Calculated properties

1. Mn2AlCr3S8 (R-3m): r²SCAN electron effective mass m* 2.00 m₀
2. HgC₄N₃H₅Cl₂ (P2₁/m): r2SCAN+rVV10 electron effective mass m* 1.10 m₀
3. K2Cd(SeO3)2 (R-3m): r²SCAN electron effective mass m* 0.76 m₀
4. K₆ZnO₄ (P6₃mc): r²SCAN electron effective mass m* 0.51 m₀
5. Rb₂Y₂Se₃S (P3m1): r2SCAN+rVV10 electron effective mass m* 0.57 m₀
6. SrAu₂F₈ (Pnnm): r²SCAN electron effective mass m* 6.10 m₀
7. Li4MnFe3O8 (C2/m): r2SCAN+U electron effective mass m* 3.20 m₀
8. Cs₃Pb₂CdBr₉ (P-3m1): r2SCAN+rVV10 electron effective mass m* 0.29 m₀
9. ErOF (R-3m): r²SCAN electron effective mass m* 1.40 m₀
10. BaIr₄In₂Sn₄ (I-42m): r²SCAN electron effective mass m* 0.69 m₀
11. Rb₃KCr₂Cl₉ (P-3m1): r2SCAN+U+rVV10 electron effective mass m* 1.60 m₀
12. NaBeCl₃ (P-1): r2SCAN+rVV10 electron effective mass m* 0.47 m₀